r²SCAN+rVV10 predicts that initially clean Si(100)-p(2×2) with buckled dimers after adsorption of 6.8 H atoms per nm² (A = 1.18 nm² per surface cell) (remark: from a provisional projection) has a mean H-Si ICOHP (added H bonded to 1 Si) of -6.10 eV and a mean H-Si bond order ICOBI (added H bonded to 1 Si) of 0.94.
r²SCAN+rVV10 predicts that initially bare Si0.5Ge0.5(100), with buckled dimers (p(2×2)), after adsorbing 6.5 HCl per nm² (A = 1.23 nm² per surface cell) (remark: a rebuilt layer, which a real surface needn't reach; from a provisional projection; one random arrangement of the alloy) has a mean H-Si ICOHP (added H bonded to 1 Si) of -6.14 eV and a mean H-Si bond order ICOBI (added H bonded to 1 Si) of 0.93.